First-principles data

YRhC2 (Amm2), -1% uniaxial strain along [010]
functional: HSE06
computed band gap: 0.0 eV

K2PdS2 (Immm)
functional: r2SCAN
lattice constant a: 3.615 Å
lattice constant b: 7.143 Å
lattice constant c: 9.364 Å
density: 3.417 g/cm³
mean distance to the nearest neighbour: 2.729 Å

Sn₃S₄Se₂ (No. 12)
functional: r2SCAN+rVV10
remark: doubtful
hole mass (harmonic mean over directions): 0.500 m_e

Ge₃Si (No. 160), biaxial ε∥ = +2%, (0001) plane
functional: HSE12
volume: 23 Å³ per atom

SrSi₂ (No. 186), constrained to the BaSi₂ lattice
functional: HSE06
density of states within about 0.2 eV of the Fermi level: 0.109 states/eV per atom

NaKRbAs (No. 216)
functional: LDA
remark: without LO-TO splitting
top optical phonon: 145 cm⁻¹

PbSi₆C₇ (No. 160)
functional: GFN1-xTB (tight binding)
mean electron mass: 0.53 electron masses

Al₄NP₂Sb (No. 115)
functional: SevenNet-l3i5 (machine-learned potential)
bulk modulus: 78 GPa